{"formula": "Au₂S₄SiZn", "sg": "Pmn2₁", "case": "under biaxial strain of -1.2% in the (001) plane", "xc": "r²SCAN", "remark": "without LO-TO splitting", "highest phonon wavenumber at q = 0 (without LO–TO splitting) [cm^-1]": 518}